Task: estimate the HSE06 hybrid DFT result for Ti on Si's site in β-Si3N4 (P63/m) (charge -2, spin 1, about Cs symmetry, nucleus: Si with 4 N at 1.64 to 1.77 Å, 2.97 Å from the atom with the most spin, mean of 2 alike) (remark: the isotropic part lacks core polarization).
Answer: isotropic ²⁹Si hyperfine parameter A_iso -7.33 MHz and anisotropic HF interaction constant b for ²⁹Si (defined by A∥ = a + 2b) -0.84 MHz

Q: What does HSE06 hybrid DFT give for the (V_Si + N_C) complex in 4H-silicon carbide (#186) (4H polytype, charge 0, spin 3/2, on the hexagonal site of C and the quasi-cubic site of Si, about Cs symmetry, nucleus: Si with 4 C at 1.84 to 1.89 Å, 1.84 Å from the atom with the most spin, mean of 3 alike) (remark: a state with opposed spins is lower; not HSE06's ground state; the isotropic part lacks core polarization)?
A: The isotropic ²⁹Si hyperfine parameter A_iso is 10.9 MHz and the anisotropic HF interaction constant b for ²⁹Si (defined by A∥ = a + 2b) is 0.14 MHz.

Task: estimate the HSE06 hybrid DFT result for N on O's site next to interstitial Cu in α-quartz SiO2 (P3221) (charge +2, spin 1, about C1 symmetry, nucleus: Si with 3 O at 1.57 to 1.64 Å and 1 N at 1.77 Å, 1.77 Å from the atom with the most spin, mean of 2 alike) (remark: the isotropic part lacks core polarization).
Answer: isotropic ²⁹Si hyperfine parameter A_iso 16.0 MHz and anisotropic HF interaction constant b for ²⁹Si (defined by A∥ = a + 2b) -0.47 MHz

Q: What does r2SCAN on HSE06 geometries give for the (N_i + Sn_Si) complex in diamond cubic silicon (#227) (charge 0, spin 1/2, about Cs symmetry, nucleus: Si with 3 Si at 2.34 to 2.37 Å and 1 Sn at 2.64 Å, 5.77 Å from the atom with the most spin) (remark: sensitive to the k-mesh; the isotropic part lacks core polarization)?
A: The isotropic ²⁹Si hyperfine parameter A_iso is -101 MHz and the anisotropic HF interaction constant b for ²⁹Si (defined by A∥ = a + 2b) is -8.93 MHz.

Q: What does DD-PBE0 on HSE06 geometries give for Cu on Si's site in zinc-blende SiGe (F-43m) (an ordered alloy, charge 0, spin 1/2, about Cs symmetry, nucleus: Si with 4 Ge at 2.40 Å, 6.07 Å from the atom with the most spin) (remark: not the lowest state that a search found; not HSE06's ground state; probably depends on the cell's size; a mean over unlike nuclei or directions; sensitive to the k-mesh; the isotropic part lacks core polarization)?
A: The isotropic ²⁹Si hyperfine parameter A_iso is -5.39 MHz and the anisotropic HF interaction constant b for ²⁹Si (defined by A∥ = a + 2b) is -2.03 MHz.